{"compound": "triclinic intermetallic Pd5Al2", "space_group": "No. 2", "method": "r2SCAN meta-GGA", "electronic DOS in a window of about ±0.4 eV centered on the Fermi energy [states/eV per atom]": 0.367}
{"compound": "trigonal intermetallic Mg7In4Sn", "space_group": "No. 164", "system": "neutral V_In (site 1 of 2), 48-site supercell", "method": "r2SCAN meta-GGA", "electronic DOS in a window of about ±0.4 eV centered on the Fermi energy [states/eV per atom]": 0.346}
{"compound": "tetragonal intermetallic Zr4NbZn5", "space_group": "No. 123", "system": "neutral V_Zn (site 3 of 3), 40-site supercell", "method": "r2SCAN+SOC", "electronic DOS in a window of about ±0.4 eV centered on the Fermi energy [states/eV per atom]": 0.627}
{"compound": "orthorhombic intermetallic Zr8Zn4InGa3", "space_group": "No. 71", "method": "r2SCAN meta-GGA", "electronic DOS in a window of about ±0.4 eV centered on the Fermi energy [states/eV per atom]": 0.650}
{"compound": "trigonal intermetallic YZr3Al8", "space_group": "No. 156", "system": "neutral Zr_Al (site 1 of 4), 36-site supercell", "method": "r2SCAN meta-GGA", "electronic DOS in a window of about ±0.4 eV centered on the Fermi energy [states/eV per atom]": 0.451}
{"compound": "rhombohedral C4NSc8", "space_group": "No. 166", "method": "HLE17", "remark": "doubtful: the average over energy may be far from the value at the Fermi level itself, and can even change the other way", "electronic DOS in a window of about ±0.4 eV centered on the Fermi energy [states/eV per atom]": 0.603}
{"compound": "trigonal intermetallic HfNiCuIn", "space_group": "No. 164", "method": "HSE06 hybrid DFT", "electronic DOS in a window of about ±0.4 eV centered on the Fermi energy [states/eV per atom]": 0.395}
{"compound": "monoclinic GeNi5Pt3Si3", "space_group": "No. 6", "system": "neutral O_i, 24-site supercell", "method": "r2SCAN meta-GGA", "electronic DOS in a window of about ±0.4 eV centered on the Fermi energy [states/eV per atom]": 0.288}
{"compound": "tetragonal intermetallic Pd12AgSn3", "space_group": "No. 123", "method": "r2SCAN+SOC", "electronic DOS in a window of about ±0.4 eV centered on the Fermi energy [states/eV per atom]": 0.644}
{"compound": "MAX-phase InNZr2", "system": "P_N, substituted fraction x = 1/8", "method": "SCAN+rVV10", "electronic DOS in a window of about ±0.4 eV centered on the Fermi energy [states/eV per atom]": 0.398}
{"compound": "Ni2Ge", "space_group": "P63/mmc", "method": "HSE06 hybrid DFT", "electronic DOS in a window of about ±0.4 eV centered on the Fermi energy [states/eV per atom]": 0.396}
{"compound": "monoclinic AsLa4S2Sn", "space_group": "No. 10", "system": "Pb_As, substituted fraction x = 1/4", "method": "r2SCAN meta-GGA", "electronic DOS in a window of about ±0.4 eV centered on the Fermi energy [states/eV per atom]": 0.335}
{"compound": "tetragonal intermetallic Ta4Ir5Zn", "space_group": "No. 123", "system": "neutral Zn_Ta (site 2 of 2), 40-site supercell", "method": "r2SCAN+SOC", "electronic DOS in a window of about ±0.4 eV centered on the Fermi energy [states/eV per atom]": 0.619}
{"compound": "TiTaGe", "space_group": "I4/mmm", "method": "HSE06 hybrid DFT", "electronic DOS in a window of about ±0.4 eV centered on the Fermi energy [states/eV per atom]": 0.417}
{"compound": "rhombohedral GeMn4S8", "space_group": "No. 166", "system": "neutral Ge_i, 26-site supercell", "method": "DFT (PBEsol)", "electronic DOS in a window of about ±0.4 eV centered on the Fermi energy [states/eV per atom]": 0.558, "spin polarization near the Fermi level [%]": -37.12, "total magnetization of the cell [μ_B]": 21.04, "maximum spin magnetic moment on a single atom [μ_B]": 3.144}
{"compound": "Pd5Al6", "space_group": "C2/m", "system": "Zn substituting for Al (12-fold site), 1 in 30", "method": "HISS", "electronic DOS in a window of about ±0.4 eV centered on the Fermi energy [states/eV per atom]": 0.251}
{"compound": "Sr2CuO3", "space_group": "Immm", "system": "Mg substituting for Cu, 1 in 5", "method": "r2SCAN meta-GGA", "electronic DOS in a window of about ±0.4 eV centered on the Fermi energy [states/eV per atom]": 0.124}
{"compound": "trigonal C2Ge4Si5Sn", "space_group": "No. 156", "system": "neutral V_C (4-fold site), 36-site supercell", "method": "r2SCAN+SOC", "electronic DOS in a window of about ±0.4 eV centered on the Fermi energy [states/eV per atom]": 0.231}
{"compound": "orthorhombic yttrium rhodium germanide (YRhGe)", "space_group": "No. 62", "system": "neutral H_i, 24-site supercell", "method": "SOGGA11", "electronic DOS in a window of about ±0.4 eV centered on the Fermi energy [states/eV per atom]": 0.495}
{"compound": "trigonal scandium nickel phosphide (ScNi2P2)", "space_group": "No. 164", "system": "Nb_Sc, substituted fraction x = 1/6", "method": "r2SCAN meta-GGA", "electronic DOS in a window of about ±0.4 eV centered on the Fermi energy [states/eV per atom]": 0.664}
{"compound": "tetragonal titanium vanadium nitride (Ti4VN4)", "space_group": "No. 87", "system": "Nb_V, substituted fraction x = 1/4", "method": "r2SCAN meta-GGA", "electronic DOS in a window of about ±0.4 eV centered on the Fermi energy [states/eV per atom]": 0.426}
{"compound": "triclinic intermetallic Ag4Al5", "space_group": "No. 2", "method": "r2SCAN+D3(BJ)-ATM", "electronic DOS in a window of about ±0.4 eV centered on the Fermi energy [states/eV per atom]": 0.311}
{"compound": "tetragonal intermetallic YLuNi8Cd2", "space_group": "No. 115", "method": "r2SCAN meta-GGA", "electronic DOS in a window of about ±0.4 eV centered on the Fermi energy [states/eV per atom]": 0.791, "alloy formation enthalpy from the F-43m parent compounds YNi4Cd and LuNi4Cd [meV atom⁻¹]": 0.282}
{"compound": "NpTe", "space_group": "Fm-3m", "system": "I substituting for Te, 1 in 16", "method": "DFT (PBEsol)", "electronic DOS in a window of about ±0.4 eV centered on the Fermi energy [states/eV per atom]": 3.416, "spin polarization near the Fermi level [%]": 86.38, "total magnetization of the cell [μ_B]": 71.37, "maximum spin magnetic moment on a single atom [μ_B]": 3.899}